Computed values

1. HfTiN2 (space group P63/mmc), (20-23) surface: r2SCAN surface energy σ 2.09 J m⁻²
2. orthorhombic LiAl2TaW2N6 (space group Cmcm), (001) slab: r2SCAN surface energy σ 2.66 J m⁻²